LaCu3 (R-3m)
functional: PET-OMat-S (machine-learned potential)
atomic volume: 18.8 Å³/atom

Be2Zn2TeSe3 (Pm), +2% biaxial strain in the (100) plane
functional: HSE12
calculated E_g: 2.59 eV

MoTaC2 (P3m1)
functional: LDA
E_f: 0.01 eV/atom

ordered Mg0.75Hg0.25Te (P-43m)
functional: r2SCAN
Γ-point frequency of the computational cell's topmost phonon branch: 266.0 cm⁻¹

diyttrium carbide (Cmcm)
functional: AM05
remark: doubtful: it includes the strain energy of another functional's geometry
E_f: -0.20 eV/atom

aluminum oxychloride (Pmmn)
functional: AFQMC
cohesive energy per atom: 5.238 eV/atom

Fe2Co3Ni (P4mm)
functional: r2SCAN
DOS within ~0.2 eV of E_F: 0.644 states/eV per atom
spin polarisation of the electronic states near the Fermi level: -57.37 %
largest local spin magnetic moment μ_spin: 2.865 Bohr magnetons

YbHgSn (P63mc), -2% biaxial strain in the (0001) plane
functional: r²SCAN+SOC
remark: doubtful
DOS within ~0.2 eV of E_F: 1.933 states/eV per atom

SnHfSi2O7 (C2)
functional: LC-ωPBE
calculated smallest direct gap: 9.030 eV

AgCuZn2 (I4/mmm)
functional: HISS
DOS within ~0.2 eV of E_F: 0.206 states/eV per atom
mean carrier speed at the Fermi energy: 16.53 10⁵ m/s

In4GaNAs4 (I-4)
functional: MVS
electron effective mass: 0.07 m0

Ga2AlAsSeS2 (Cm)
functional: PBE0-1/3
compression modulus: 47 GPa